- MnNi5Pd2 (space group Immm): DFT (PBE) largest atomic moment 3.55 μB, magnetisation 0.91 T, size of the spin polarisation at Fermi level 69 %, lead of parallel spins over the best other order 36 meV per magnetic atom
- rhombohedral Eu1 F6 Li2 Sr1 (space group R32): r2SCAN meta-GGA largest atomic moment 6.78 μB, magnetisation 0.72 T, lead of parallel spins over the best other order 1 meV per magnetic atom
- Li2NiFe3F12 (space group Cmm2): r2SCAN+U (remark: the magnetic order is undecided) largest atomic moment 4.09 μB, magnetisation 0.00 T, lead of parallel spins over the best other order -35 meV per magnetic atom
- hexagonal Be2 Ru1 (space group P6_3/mmc): r2SCAN meta-GGA largest atomic moment 0.32 μB, magnetisation 0.13 T, size of the spin polarisation at Fermi level 18 %, lead of parallel spins over the best other order 1 meV per magnetic atom
- tetragonal Lu1 Mn1 Si2 (space group I4_1/amd): r2SCAN meta-GGA largest atomic moment 2.34 μB, magnetisation 0.39 T, size of the spin polarisation at Fermi level 7 %, lead of parallel spins over the best other order 0.0 meV per magnetic atom
- monoclinic Cl9 N3 Tc3 W1 (space group Cm): r2SCAN+U+rVV10 largest atomic moment 1.05 μB, magnetisation 0.00 T, lead of parallel spins over the best other order -54 meV per magnetic atom
- Rb4Fe5O10 (space group I-4): r2SCAN+U largest atomic moment 3.65 μB, magnetisation 0.00 T, size of the spin polarisation at Fermi level 0.0 %, lead of parallel spins over the best other order -198.3 meV per magnetic atom
- rhombohedral B2 Cu1 Fe1 O6 (space group R-3): r2SCAN+U largest atomic moment 4.00 μB, magnetisation 0.40 T, lead of parallel spins over the best other order -154 meV per magnetic atom
- Li4U3Bi4 (space group P-3m1): DFT (PBE) largest atomic moment 2.86 μB, magnetisation 0.00 T, size of the spin polarisation at Fermi level 0.0 %, lead of parallel spins over the best other order 0.0 meV per magnetic atom
- tetragonal Ba3 Br1 Te4 V1 (space group I4/mcm): DFT (PBE) largest atomic moment 1.77 μB, magnetisation 0.07 T, size of the spin polarisation at Fermi level 100 %, lead of parallel spins over the best other order 1.3 meV per magnetic atom
- monoclinic Cr1 O5 Re1 (space group C2/c): r2SCAN+rVV10 largest atomic moment 2.12 μB, magnetisation 0.36 T, size of the spin polarisation at Fermi level 100 %, lead of parallel spins over the best other order 15 meV per magnetic atom
- cubic Lu1 Mn1 Ni4 (space group F-43m): r2SCAN meta-GGA largest atomic moment 4.08 μB, magnetisation 0.80 T, size of the spin polarisation at Fermi level 72 %, lead of parallel spins over the best other order 30 meV per magnetic atom
- orthorhombic B4 Os1 Yb1 (space group Cmmm): r2SCAN meta-GGA largest atomic moment 0.27 μB, magnetisation 0.00 T, size of the spin polarisation at Fermi level 0.0 %, lead of parallel spins over the best other order -4 meV per magnetic atom
- monoclinic Ca5 Mn1 O6 (space group C2/m): r2SCAN+U largest atomic moment 4.36 μB, magnetisation 0.00 T, lead of parallel spins over the best other order -2 meV per magnetic atom
- rhombohedral Gd1 Te6 Ti3 (space group R-3): r2SCAN meta-GGA largest atomic moment 7.06 μB, magnetisation 0.32 T, size of the spin polarisation at Fermi level 66 %
- tetragonal Cu1 F6 Hf1 (space group I4/mmm): r2SCAN meta-GGA largest atomic moment 0.82 μB, magnetisation 0.09 T, lead of parallel spins over the best other order 0.0 meV per magnetic atom